Compound, System, Functional, Remark, Result
amorphous Si3N4 with 4.3 NH2 and 4.3 NH per nm², "C atom (in C11H20O2; bonded to 2 C and O) of reacted 2,2,6,6-tetramethyl-3,5-heptanedione (enol) (inserted into a surface Si-N bond), coverage 0.43 per nm²", r2SCAN+rVV10, "one small patch, and a learned potential made the glass; the surface is metastable, as it has a lower form; other products may be lower", minimum C–C bond length 1.34 Å; upper end of the C–C bond-length range 1.52 Å; C–O bond length 1.36 Å; vertical distance above the highest heavy atom of the adsorbate-free surface 1.5 Å
clean Ir(111), "C atom (bonded to 3 C) of intact adsorbed (1,5-cyclooctadiene)(ethylcyclopentadienyl)iridium, surface coverage 0.63 nm⁻²", r2SCAN+rVV10, "partly dissociated, with a bond stretched by over 18%", minimum C–C bond length 1.40 Å; upper end of the C–C bond-length range 1.49 Å; vertical distance above the highest heavy atom of the adsorbate-free surface 4.7 Å